* CsMg4As3 in P4/mmm: DFT (PBEsol) Debye temperature (elastic) 256.3 K